DFT results

r2SCAN+SOC run on LaPdGa (P31m), Zn substituting for Ga, 1 in 9 finished: density of electronic states g(E) within roughly 0.4 eV on either side of the Fermi level = 0.598 states/eV per atom
r2SCAN run on CeNiZn intermetallic (#189) finished: density of electronic states g(E) within roughly 0.4 eV on either side of the Fermi level = 1.758 states/eV per atom